| compound | case | functional | remark | solution energy (taking up α-cristobalite and giving off monoclinic ZrO2) [eV per Si] |
|---|---|---|---|---|
| unsupported 6-cation-layer ZrO2 (111) slab cleaved from the monoclinic P21/c phase | bare, doped with 1 Si for Zr per 49 Å² cell, dopants in the outermost cation layer | one-shot HSE06 on r2SCAN+rVV10 orbitals and geometries | not checked against measurements | 0.543 |